DFT results

At the r2SCAN meta-GGA level, hexagonal VNi₇ (P6̄m2) shows a cell length a of 4.949 angstrom and a lattice parameter c of 4.008 angstrom.

According to r2SCAN+rVV10, substitutional In on the Ti site in B11 TiAu (site fraction 1/16) has a ΔE_sub of 0.88 eV.